low quartz (silica), Nᵢ, lowest-energy configuration for each charge state by HSE (remark: the supercell may bias an open shell's anisotropy; a doubtful electronic state; not checked against measurements) → ε(+1/0) − E_VBM at ΔV/V = -1.5% (hydrostatic) 2.300 eV, ε(+1/0) − E_VBM at ΔV/V = +1.5% (hydrostatic) 2.281 eV, ε(+1/0) − E_VBM at -2% biaxial (001) strain 2.334 eV, ε(+1/0) − E_VBM at +2% biaxial (001) strain 2.247 eV, ε(+1/0) − E_VBM for the lowest-energy orientation under [100] uniaxial stress at -1% strain 2.294 eV, ε(+1/0) − E_VBM for the lowest-energy orientation under [100] uniaxial stress at +1% strain 2.266 eV
Si(OEt)4 adsorbed on fluorinated monoclinic HfO2(001), with 7.6 bridging F per nm², coverage 0.95 per nm², reacted: split into SiC6H15O3 (on Hf and O) and C2H5O (on Hf), 1 Si-O bond opened by ωB97M-V//r²SCAN+rVV10 (remark: not checked against measurements; one of several forms of this termination; the surface is metastable, as it has a lower form; other products may be lower) → energy change on reactive adsorption of the gas-phase molecule (negative if exothermic) -2.75 eV
WSi₂(112) (tetragonal, Si termination) with Hf on one top-plane Si site by BEEF-vdW on rescaled rev-vdW-DF2 geometries (remark: the same calculation in rev-vdW-DF2 missed its lab check on pure metals) → reaction energy ΔE for host + Hf(s) → Hf-substituted host + Si(s) -0.10 eV, ΔE_seg (this site minus the equivalent site at 4.4 Å depth) -1.41 eV
stepwise complex formation reaction [TiCl(H₂O)₅]²⁺ + Cl⁻ ⇌ [TiCl₂(H₂O)₄]⁺ + H₂O in aqueous medium by LC-ωPBE-D3(BJ)/SMD//B3LYP-D4 with no outer waters (remark: the same calculation in ωB97M-V/SMD missed its lab check; the method's mean absolute error on like measurements is 8.8 log units) → lg K for complex formation at 25 °C 7.5
Cl substituting for Al at the IrAl(110)/Ta-terminated WC-type TaN(0001) coincidence interface, 1.14 nm² of interface per solute atom, surface cell ratio 9:16, relative rotation 5.9°, residual TaN strain -0.4% / -4.2% by r²SCAN (remark: not checked against measurements; an idealized interface, with no sites tried inside the TaN) → energy change on moving the solute from a substitutional site in bulk IrAl to the most stable segregation site -2.37 eV
clean W(110), reaction [C6H13S]* + Hf(NMe2)4 → NMe2* + [C6H13S]Hf(NMe2)3 (Hf(NMe2)4 = tetrakis(dimethylamido)hafnium) at a full inhibitor layer of hexanethiol (bound by HexSH → C6H13S* + ½ H2; 6.1 per nm²), in-plane cell area 1.48 nm², pressure of the gas 10 Pa by transition-state theory on optB88-vdW//r²SCAN+rVV10 (remark: not checked against measurements; from a constrained structure, not a true saddle; the final products' energy is unknown; with estimated vibrations) → log10 of the site-normalised net rate (s⁻¹) at 150 °C, parallel reactions not considered -141.1, log10 of the site-normalised net rate (s⁻¹) at 250 °C, parallel reactions not considered -115.4, log10 of the site-normalised net rate (s⁻¹) at 350 °C, parallel reactions not considered -98.0
surface step Al(CH₃)* + H* → Al* + CH₄* on a RhAl(110) surface terminated by both Al and Rh by harmonic transition-state theory on RPBE//rev-vdW-DF2 → log10 of the forward rate constant in s⁻¹ at 200 °C, per site at unit coverages -8.1, log10 of the forward rate constant in s⁻¹ at 300 °C, per site at unit coverages -4.5, log10 of the forward rate constant in s⁻¹ at 400 °C, per site at unit coverages -1.9, log10 of the reverse reaction rate per site in s⁻¹ at unit coverages and 300 °C 1.0
CH₃C(O)NC adsorbate on Ni(111) by r²SCAN+rVV10//rev-vdW-DF2 (remark: the same calculation in rev-vdW-DF2 missed its lab check) → formation energy relative to CH₄(g), NH₃(g), H₂O(g) and H₂(g) 3.93 eV
the gas-phase dissociative electron attachment e⁻ + GaCl2(OSiMe3) → GaCl(OSiMe3)⁻ + Cl by PBE0-D3(BJ)//ωB97X-D3(BJ) (remark: not checked against measurements) → thermochemical threshold at 0 K 1.39 eV
TiPt8 (space group I4/mmm), r2SCAN structure by r²SCAN → ρ₀λ product along a (constant mean free path approximation) 7.88 ×10⁻¹⁶ Ω m², c-axis ρ₀λ figure of merit in the constant-mean-free-path approximation 7.01 ×10⁻¹⁶ Ω m², ratio λ/⟨σ⟩ of mean free path to direction-averaged conductivity (constant λ) 7.57 ×10⁻¹⁶ Ω m²
Mo-adatom-covered hexagonal MoSi₂(101̄1) (Si-terminated), simulation cell of 1.07 nm² in the surface plane by r²SCAN+rVV10//rev-vdW-DF2 (remark: not checked against measurements; the surface itself rearranges; lies above a mixture of thinner and denser layers in rev-vdW-DF2) → average formation energy per adsorbate at a coverage of 3.7 nm⁻², relative to bulk Mo 0.80 eV, average formation energy per adsorbate at a coverage of 5.6 nm⁻², relative to bulk Mo 0.77 eV
amorphous phase of InGaZnO₄ (270 K/ps quench), O atom (of those within 4 Å) whose 1s level changes most at an O vacancy holding one H (charge +1) by r²SCAN (remark: such values missed their lab check; a learned potential made the glass; some sites include a lasting rearrangement of the glass) → size of the quadrupole coupling C_Q of ¹⁷O (mean over the 3 sites where it's bonded to 2 In, 1 Ga and 1 Zn) 2.83 MHz
rutile germanium dioxide, Mn_{Ge}, lowest-energy configuration for each charge state by HSE (remark: not checked against measurements) → charge-state -1 relaxation volume, Fermi level pinned to the valence band edge 5.8 Å^3, relaxation volume for q = -1, E_F at the CBM -2.6 Å^3
reaction SiHF₂(SiH₃) + H₂O → SiF₂(OH)(SiH₃) + H₂ in aqueous solution, 1 M undissociated species in pure water, implicit solvent only by ωB97M-V/C-PCM//B3LYP-D4 (remark: checked against only a few measurements) → free energy of reaction ΔG_r (T = 25 °C) -105.3 kJ/mol
aluminum (space group Fm3̄m), (111) cleavage through a layer of substitutional Ti on Al sites, 1 Ti per 4 primitive in-plane unit cells (planar density 3.63 × 10¹⁴ cm⁻²), electrically neutral cell, cleaved between layers initially 2.30 Å apart, Ti on the relaxed fracture surface by r²SCAN → work function (of the face with Ti) 4.1 eV
second intermediate in the aqueous cleavage of the Si-O bond of Si(OSiH3)2(OH)-OSiH3 (a cluster model of SiO2) by water, 3 further explicit waters, in pure water, associative path; at this point: adduct by B3LYP-D4/C-PCM → r(Si–O_leaving) 1.814 Å